DFT results

Calculations on the Co(CO)2(NO)···HI precursor complex on the gas-phase oxidative-addition pathway to CoHI(CO)2(NO) (S = 0) with ωB97X-D3(BJ) (remark: spin-contaminated) yield a ΔS(298 K, 1 bar) relative to separated reactants of -128.2 J/(mol K), a Hirshfeld fragment charge (first reactant) of -0.22 e and a magnitude of the net spin population on the first reactant's atoms of 0.02. Calculations on the pre-reaction complex of the gas-phase protolysis NbF5 + H2O2 → Nb(OOH)F4 + HF (S = 0) with ωB97X-D3(BJ) yield a ΔS(298 K, 1 bar) relative to separated reactants of -150.3 J/(mol K) and a Hirshfeld fragment charge (first reactant) of -0.16 e. Calculations on the post-reaction complex of the ligand exchange MoOF4 + AlI3 → MoOF3I + AlFI2 in the gas phase (S = 0) with ωB97X-D3(BJ) (ωB97X-V for some structures) yield a ΔS(298 K, 1 bar) relative to separated reactants of -172.2 J/(mol K). Calculations on an intermediate in the gas-phase oxidative addition of H2 to CuI to give CuH2I (spin multiplicity 1, containing both the breaking and the forming bonds) with ωB97X-D3(BJ) yield a ΔS(298 K, 1 bar) relative to separated reactants of -103.4 J/(mol K) and a Hirshfeld fragment charge (first reactant) of -0.08 e. Calculations on the reactant complex of the gas-phase reaction Ru(EtCp)(dmpd) + Si(OH)4 → Ru(OSi(OH)3)(EtCp) + Hdmpd (singlet; second reactant: a molecular model of a silanol, in a model with no Si-H; surface modeled: silica; Hdmpd: 2,4-dimethyl-1,3-pentadiene, dmpd: 2,4-dimethylpentadienyl) with ωB97X-D3(BJ) yield a ΔS(298 K, 1 bar) relative to separated reactants of -177.9 J/(mol K) and a Hirshfeld fragment charge (first reactant) of 0.07 e. With ωB97X-D3(BJ), we obtain for an intermediate of the gas-phase ligand exchange IrF6 + SiH2I2 → IrF5I + SiH2FI (quartet, whose only reacting bonds are the old Ir-F and the new Si-F) a ΔS(298 K, 1 bar) relative to separated reactants of -126.3 J/(mol K), a Hirshfeld fragment charge (first reactant) of -0.30 e and a spin density summed over the first reactant's atoms of 2.00. Calculations on the product complex of the gas-phase ligand exchange Cu(acac)2 + AlH3 → CuH(acac) + AlH2(acac) (doublet; acac: acetylacetonate) with ωB97X-D3(BJ) yield a ΔS(298 K, 1 bar) relative to separated reactants of -139.6 J/(mol K), an internuclear distance R(Cu–Al) of the additional bond between the two reactant fragments of 2.77 angstrom, a MBO of the extra Cu–Al bond between the two reactants of 0.25, an internuclear distance R(Cu–H) of the additional bond between the two reactant fragments of 1.67 angstrom, a MBO of the extra Cu–H bond between the two reactants of 0.43 and an internuclear distance R(O–Al) of the additional bond between the two reactant fragments of 1.93 angstrom. Calculations on an intermediate in the gas-phase oxidative addition of H2 to IrCl3 to give IrH2Cl3 (triplet state, old and new bonds both present) with ωB97X-D3(BJ) yield a ΔS(298 K, 1 bar) relative to separated reactants of -126.8 J/(mol K), a Hirshfeld fragment charge (first reactant) of -0.15 e and a spin density summed over the first reactant's atoms of 2.00. With ωB97X-D3(BJ), we obtain for the pre-reaction complex of the gas-phase protolysis WCl5 + CH3OH → W(CH3O)Cl4 + HCl (total electron spin 1/2) a ΔS(298 K, 1 bar) relative to separated reactants of -151.0 J/(mol K), a Hirshfeld fragment charge (first reactant) of -0.25 e and a spin density summed over the first reactant's atoms of 0.98. Calculations on the association complex formed by Si(OCH3)4 and BH3 in the gas phase before they exchange ligands to yield SiH(OCH3)3 and BH2OCH3 (S = 0) with ωB97X-D3(BJ) yield a ΔS(298 K, 1 bar) relative to separated reactants of -149.4 J/(mol K) and a Hirshfeld fragment charge (first reactant) of 0.33 e. Calculations on the post-reaction complex in the gas-phase reaction of CH3C(O)OH with Si(OCH3)(OSiH3)3 to give Si(OH)(OSiH3)3 and CH3OC(CH3)O (singlet; second reactant: a molecular model of a methoxy group; surface modeled: silica) with ωB97X-D3(BJ) yield a ΔS(298 K, 1 bar) relative to separated reactants of -192.4 J/(mol K) and a Hirshfeld fragment charge (first reactant) of 0.13 e. With ωB97X-D3(BJ), we obtain for the pre-reaction complex for the gas-phase abstraction reaction MoOCl3 + SiH3 → MoOCl2 + SiH3Cl (triplet spin state) a ΔS(298 K, 1 bar) relative to separated reactants of -141.6 J/(mol K), an internuclear distance R(Mo–Si) of the additional bond between the two reactant fragments of 3.10 angstrom, a MBO of the extra Mo–Si bond between the two reactants of 0.29, a Hirshfeld fragment charge (first reactant) of -0.01 e and a spin density summed over the first reactant's atoms of 1.33. Calculations on the product complex of the gas-phase protolysis InCp + HCOOH → In(HCOO) + CpH (singlet) with ωB97X-D3(BJ) yield a ΔS(298 K, 1 bar) relative to separated reactants of -124.8 J/(mol K) and a Hirshfeld fragment charge (first reactant) of 0.39 e. Calculations on the post-reaction complex of the gas-phase protolysis ZrF4 + HCl → ZrClF3 + HF (S = 0) with ωB97X-D3(BJ) yield a ΔS(298 K, 1 bar) relative to separated reactants of -111.1 J/(mol K) and a Hirshfeld fragment charge (first reactant) of -0.01 e. With ωB97X-D3(BJ), we obtain for the reactant complex of the gas-phase oxidative addition MoCp2 + Si2H6 → Mo(SiH3)2Cp2 (triplet spin state) a ΔS(298 K, 1 bar) relative to separated reactants of -139.2 J/(mol K), a Hirshfeld fragment charge (first reactant) of 0.03 e and a spin density summed over the first reactant's atoms of 1.97. Calculations on the reactant complex of the gas-phase abstraction Ru(chd)(CO)3 + NH2 → Ru(cyclo[CH2CHCHCHCHCH])(CO)3 + NH3 (doublet; chd: 1,3-cyclohexadiene) with ωB97X-D3(BJ) yield a ΔS(298 K, 1 bar) relative to separated reactants of -90.2 J/(mol K), a Hirshfeld fragment charge (first reactant) of -0.01 e and a spin density summed over the first reactant's atoms of 0.02. Calculations on the post-reaction complex of the ligand exchange GaF3 + Al(C2H5)3 → Ga(C2H5)F2 + Al(C2H5)2F in the gas phase (S = 0) with ωB97X-D3(BJ) yield a ΔS(298 K, 1 bar) relative to separated reactants of -169.9 J/(mol K), an internuclear distance R(F–Al) of the additional bond between the two reactant fragments of 1.84 angstrom, a MBO of the extra F–Al bond between the two reactants of 0.58 and a Hirshfeld fragment charge (first reactant) of -0.10 e. Calculations on the reactant complex of the gas-phase ligand exchange WH2Cp2 + AlCl3 → WHCp2Cl + AlHCl2 (S = 0) with ωB97X-D3(BJ) yield a ΔS(298 K, 1 bar) relative to separated reactants of -183.3 J/(mol K), an internuclear distance R(W–Al) of the additional bond between the two reactant fragments of 2.71 angstrom, a MBO of the extra W–Al bond between the two reactants of 0.51 and a Hirshfeld fragment charge (first reactant) of 0.53 e. With ωB97X-D3(BJ), we obtain for the reactant complex of the gas-phase oxidative addition Ni(CO)3 + SiH2Cl2 → Ni(SiH2Cl)Cl(CO)3 (singlet) a ΔS(298 K, 1 bar) relative to separated reactants of -154.5 J/(mol K), an internuclear distance R(Ni–H) of the additional bond between the two reactant fragments of 1.54 angstrom, a MBO of the extra Ni–H bond between the two reactants of 0.41 and a Hirshfeld fragment charge (first reactant) of 0.08 e. Calculations on the reactant complex of the gas-phase abstraction Cu(acac)2 + H → Cu(CH3C(O)CHC(CH2)O)(acac) + H2 (triplet; acac: acetylacetonate) with ωB97X-D3(BJ) yield a ΔS(298 K, 1 bar) relative to separated reactants of -48.2 J/(mol K), a Hirshfeld fragment charge (first reactant) of 0.00 e and a spin density summed over the first reactant's atoms of 1.02. With ωB97X-D3(BJ), we obtain for an intermediate of the gas-phase silylation IrCp(CO)2 + SiH4 → Ir(SiH3)(CO)2 + CpH (singlet, Ir–C not yet broken, Ir–Si already formed, no other reacting bond present) a ΔS(298 K, 1 bar) relative to separated reactants of -136.9 J/(mol K), an internuclear distance R(Ir–H) of the additional bond between the two reactant fragments of 1.62 angstrom, a MBO of the extra Ir–H bond between the two reactants of 0.79 and a Hirshfeld fragment charge (first reactant) of 0.10 e. With ωB97X-D3(BJ), we obtain for an intermediate formed when Ti(CH3)Cl3 undergoes gas-phase ligand exchange with BH3 to yield TiH(CH3)Cl2 and BH2Cl (spin multiplicity 1, containing both the breaking and the forming bonds) a ΔS(298 K, 1 bar) relative to separated reactants of -152.4 J/(mol K), an internuclear distance R(Ti–B) of the additional bond between the two reactant fragments of 2.25 angstrom, a MBO of the extra Ti–B bond between the two reactants of 0.43, an internuclear distance R(Ti–H) of the additional bond between the two reactant fragments of 2.01 angstrom, a MBO of the extra Ti–H bond between the two reactants of 0.24 and a Hirshfeld fragment charge (first reactant) of 0.10 e. Calculations on the product complex of the gas-phase oxygen transfer RhCl(CO) + N2O → RhOCl(CO) + N2 (triplet spin state) with ωB97X-D3(BJ) yield a ΔS(298 K, 1 bar) relative to separated reactants of -118.9 J/(mol K), an internuclear distance R(Rh–N) of the additional bond between the two reactant fragments of 2.15 angstrom, a MBO of the extra Rh–N bond between the two reactants of 0.28, an internuclear distance R(Cl–O) of the additional bond between the two reactant fragments of 4.06 angstrom, a MBO of the extra Cl–O bond between the two reactants of 0.12 and a Hirshfeld fragment charge (first reactant) of 0.14 e. With ωB97X-D3(BJ), we obtain for the Si(OCH3)3(CH2CH2CH3)···SiH(OSiH3)3 pre-reactive complex leading to Si(OCH3)2(CH2CH2CH3)(Si(OSiH3)3) + CH3OH in the gas phase (singlet; second reactant: a molecular model of a hydride; surface modeled: silica) a ΔS(298 K, 1 bar) relative to separated reactants of -197.6 J/(mol K) and a Hirshfeld fragment charge (first reactant) of 0.14 e. Calculations on the pre-reaction complex of the gas-phase protolysis GeCl4 + N2H4 → GeCl3NHNH2 + HCl (S = 0) with ωB97X-D3(BJ) yield a ΔS(298 K, 1 bar) relative to separated reactants of -155.7 J/(mol K) and a Hirshfeld fragment charge (first reactant) of -0.26 e. Calculations on the reactant complex of the gas-phase ligand exchange Nb((CH3)3CN)(N(CH3)2)3 + Al(CH3)3 → Nb((CH3)3CN)(N(CH3)2)2(CH3) + Al(N(CH3)2)(CH3)2 (S = 0) with ωB97X-D3(BJ) yield a ΔS(298 K, 1 bar) relative to separated reactants of -198.6 J/(mol K) and a Hirshfeld fragment charge (first reactant) of 0.35 e. With ωB97X-D3(BJ), we obtain for an intermediate of the gas-phase ligand exchange Al(N(CH3)2)3 + Al(CH3)3 → Al(N(CH3)2)2(CH3) + Al(N(CH3)2)(CH3)2 (singlet, with both the old and the new bonds) a ΔS(298 K, 1 bar) relative to separated reactants of -199.0 J/(mol K) and a Hirshfeld fragment charge (first reactant) of 0.01 e. With ωB97X-D3(BJ), we obtain for an intermediate of the gas-phase reaction Hf(N(CH3)2)3Cp + cyclo[OSiH2OSiH2] → Hf(OSiH2OSiH2N(CH3)2)(N(CH3)2)2Cp (singlet, with both the old and the new bonds; second reactant: a molecular model of a siloxane ring of two Si; surface modeled: silica) a ΔS(298 K, 1 bar) relative to separated reactants of -214.5 J/(mol K) and a Hirshfeld fragment charge (first reactant) of 0.20 e. Calculations on the association complex formed by RuF5 and Zn(C2H5)2 in the gas phase before they exchange ligands to yield Ru(C2H5)F4 and Zn(C2H5)F (spin multiplicity 4) with ωB97X-D3(BJ) (remark: spin-contaminated) yield a ΔS(298 K, 1 bar) relative to separated reactants of -148.2 J/(mol K), an internuclear distance R(F–Zn) of the additional bond between the two reactant fragments of 2.14 angstrom, a MBO of the extra F–Zn bond between the two reactants of 0.19, a Hirshfeld fragment charge (first reactant) of -0.42 e and a spin density summed over the first reactant's atoms of 3.97. With ωB97X-D3(BJ), we obtain for the reactant complex of the gas-phase insertion MoH2Cp2 + SiH2 → MoH(SiH3)Cp2 (S = 0) a ΔS(298 K, 1 bar) relative to separated reactants of -151.7 J/(mol K) and a Hirshfeld fragment charge (first reactant) of 0.37 e. With ωB97X-D3(BJ), we obtain for an intermediate of the gas-phase insertion Co(tmeda)Cl2 + SiH2 → Co(SiH2Cl)(tmeda)Cl (quartet, with both the old and the new bonds, off the path; tmeda: tetramethylethylenediamine) a ΔS(298 K, 1 bar) relative to separated reactants of -160.6 J/(mol K), an internuclear distance R(Co–H) of the additional bond between the two reactant fragments of 1.87 angstrom, a MBO of the extra Co–H bond between the two reactants of 0.25, a Hirshfeld fragment charge (first reactant) of 0.21 e and a spin density summed over the first reactant's atoms of 2.92. Calculations on the pre-reaction complex of the gas-phase protolysis HfCl4 + N2H4 → Hf(NH2NH)Cl3 + HCl (S = 0) with ωB97X-D3(BJ) yield a ΔS(298 K, 1 bar) relative to separated reactants of -162.8 J/(mol K) and a Hirshfeld fragment charge (first reactant) of -0.42 e.